Simulation summary

perturbation theory (r2SCAN) run on CdSb2 (Pna21) finished: electronic permittivity, as AMSET was given it = 12.1
perturbation theory (r2SCAN) run on Bi2Nb3Te5 (I-43m), temperature: 600, bands: hse06, carriers: electrons, doping: 19 finished: electronic permittivity, as AMSET was given it = 24.6
perturbation theory (r2SCAN+U) run on BCu3O3 (R-3c), temperature: 600, bands: hse06, carriers: holes, doping: 19 finished: electronic permittivity, as AMSET was given it = 4.8
perturbation theory (r2SCAN) run on AgAuCuTe6Y3 (P3), temperature: 900, bands: hse06, carriers: holes, doping: 19 finished: electronic permittivity, as AMSET was given it = 10.6
perturbation theory (r2SCAN) run on Pd3SnO8 (P2) finished: electronic permittivity, as AMSET was given it = 12.5
perturbation theory (r2SCAN) run on Hg2BeTe3 (Cc), temperature: 900, bands: hse06, carriers: electrons, doping: 19 finished: electronic permittivity, as AMSET was given it = 10.8
perturbation theory (r2SCAN) run on parsonsite (O10P2Pb2U) finished: electronic permittivity, as AMSET was given it = 3.5
perturbation theory (r2SCAN) run on InO (I4/mmm) finished: electronic permittivity, as AMSET was given it = 5.3
perturbation theory (r2SCAN) run on Mg2GeSe4 (Pnma) finished: electronic permittivity, as AMSET was given it = 6.0
perturbation theory (r2SCAN+U) run on CsCuO (Cmcm), temperature: 600, bands: hse06, carriers: holes, doping: 19 finished: electronic permittivity, as AMSET was given it = 3.5
perturbation theory (r2SCAN) run on AuSbTe (C2/c), temperature: 300, bands: hse06, carriers: holes, doping: 19 finished: electronic permittivity, as AMSET was given it = 36.9
perturbation theory (r2SCAN) run on Au2PdSe4Si (Ibam), temperature: 900, bands: hse06, carriers: holes, doping: 19 finished: electronic permittivity, as AMSET was given it = 8.4